Simulation summary

Zn4SeS3 (space group P-43m), magnesium atom occupying a zinc lattice site, alloy with an ordered atomic arrangement; HSE06 hybrid DFT; only thermodynamically stable charge state: 0.00 e
gas-phase dissociative ionization e⁻ + Fe(C2Me2)(CO)4 → Fe(C2Me2)(CO)3 + CO⁺ + 2 e⁻, C2Me2: 2-butyne; B2GP-PLYP-D3(BJ)//ωB97X-D3(BJ) (remark: not checked against measurements); thermochemical reaction threshold ΔE(0 K): 15.22 eV
Ag (space group Fm-3m), in shear on (111) along [-1-12], other stresses relaxed; GGA-PBEsol (remark: past the first instability in r2SCAN); Cauchy shear stress at 14% shear strain: 4.20 GPa; Cauchy shear stress at 17.5% shear strain: 4.91 GPa; Cauchy shear stress at 21% shear strain: 5.38 GPa; Cauchy shear stress at 24.5% shear strain: 5.51 GPa; Cauchy shear stress at 28% shear strain: 5.40 GPa; Cauchy shear stress at 31.5% shear strain: 5.13 GPa
2H-MoSe2 (P63/mmc) with Sb on 2.08% of the Se sites (6.7×10²⁰ cm⁻³), bulk layered crystal, periodic array of neutral dopants, at the undoped r2SCAN+rVV10 lattice, no spin-orbit coupling; r2SCAN on r2SCAN+rVV10 geometries (remark: not checked against measurements); energy of the electron valley a fraction 0.25 from K toward H, referenced to the CBM, undoped host: 0.179 eV; variation with doping of Ec − E_CBM for the valley at 0.25 of the way from K to H: 0.016 eV; undoped-host depth of the valence-band extremum at K below the valence-band edge: 0.323 eV; doping-induced change in the depth of the K valence valley below the VBM: -0.104 eV
missing As atom near the Al2O3/In0.5Ga0.5As(001) interface, As-terminated on the In0.5Ga0.5As side, at 6.8 Å into In0.5Ga0.5As off interface 1, the As-terminated In0.5Ga0.5As (001) upper face bordering Al2O3, with bonds to 2 Ga and 2 In; HISS (remark: one site in one model; shallow levels aren't counted); stable charge state across the In0.5Ga0.5As band gap: 1 e
fluorinated w-ZnO(10-10) bearing 11.9 F per nm², etch step *ZnF + *O + HF(g) + HF(g) → *ZnF-F + *O-H + HF(g), where F is shared with Zn and Zn (HF splitting its H-F bond over ZnF and O, with a second HF as the proton's relay), initial-state d(Zn–O) = 1.88, 1.93, 1.99 Å, d(Zn–F) = 2.05 Å, 1.34 nm² surface cell; rev-vdW-DF2//r2SCAN+rVV10 (remark: not checked against measurements; a barrierless path may exist; a higher saddle may lie on the way; the saddle covers only a later part of the step; the saddle may be that of another motion; the surface is metastable, as it has a lower form); activation energy relative to the start of the reaction path: 0.02 eV; relative TS energy (separated reactants = 0): -1.41 eV; overall activation energy (maximum energy rise from any state to any later state, desorption included): 0.69 eV
gaseous BCl2(NH2), name: aminodichloroborane; binary-encounter-Bethe (BEB) theory on G0W0 levels//ωB97X-D3(BJ) (remark: not checked against measurements); total EI cross section (100 eV): 10.7 Å²; total EI cross section (200 eV): 8.35 Å²; total EI cross section (500 eV): 4.83 Å²; total EI cross section (1000 eV): 2.91 Å²
Al3Ru2 (space group I4/mmm), tin diffusing by the vacancy mechanism, starting from Sn_Ru + V_Ru, lowest-energy pair with Sn moved to the Al site; r2SCAN meta-GGA (remark: not checked against measurements; an upper bound; activation energies built on it missed their lab check); migration energy in the (001) plane: 3.64 eV; upper bound on the barrier to 3D long-range migration, Em: 6.70 eV; energy of the highest solute–vacancy exchange transition state above the lowest-energy solute–vacancy pair: 2.70 eV
w-AlN, oxygen–zirconium defect pair (O_N–Zr_Al), charge -2, atom: O with 3 Al at 1.79 to 1.98 Å, 1 Zr at 2.10 Å and 1 N at 2.30 Å, part of the defect; HSE06 ΔSCF on r2SCAN geometries (remark: such values missed their lab check); O 1s core-level shift with respect to O_N in the +1 charge state: -4.28 eV
reaction Ru(PhEt)(chd)* → Ru(PhEt)* + chd* on Ru(10-15) precovered with 11.8 H per nm², 1.69 nm² cell, PhEt: ethylbenzene, chd: 1,3-cyclohexadiene; optB88-vdW//rev-vdW-DF2 (remark: the same calculation in rev-vdW-DF2 missed its lab check on clean surfaces' barriers; an adsorbate's ring lies on the surface, and has nearly left its metal; the barrier may be far too high, as the top wasn't joined to the reactant; no saddle, as the path falls straight to the products); barrier along the proposed path, relative to the adsorbed reactant: 0.65 eV
TiN(100) with O on N sites, 11.2 per nm², starting from the bare surface, recoil ejection of Ti from the surface, 5.955 eV primary knock-on atom Ti, 0.88 Å deeper than the outermost atom, 5 Ti–O bonds to the slab, directed along the normal toward vacuum, 0.71 nm² cell, 0 K, one simulation; r2SCAN molecular dynamics; site-projected magnetic moment of the Ti (atomic spheres) at 117.3 fs: 2.45 μB; site-projected magnetic moment of the Ti (atomic spheres) at 153.79 fs: 2.50 μB; site-projected magnetic moment of the Ti (atomic spheres) at 198.7 fs: 2.51 μB
beta-Si3N4 (space group P6_3/m), hydrogen–hydrogen defect pair (H_i–H_i), overall spin moment 0 μB when the defect charge is +2, 1 μB when it is +1; HSE06 + one-dimensional multiphonon theory (remark: one charge is never the lowest (negative U); the pair isn't bound at some charges; one vibration describes it poorly; from an extrapolated curve; other routes probably dominate; such values missed their lab check badly, and real capture can be far faster); direct multiphonon electron capture cross-section at 300 K, charge state +2: 6.3e-15 cm²; direct multiphonon electron capture cross-section at 150 K, charge state +2: 1.3e-14 cm²; direct multiphonon electron capture cross-section at 450 K, charge state +2: 4.1e-15 cm²; Cn (300 K, direct multiphonon capture, defect charge q = +2 before capture): 8.7e-08 cm³/s; apparent activation energy for thermally activated electron capture, from σn(T) near 300 K, capture at charge +2: -0.03 eV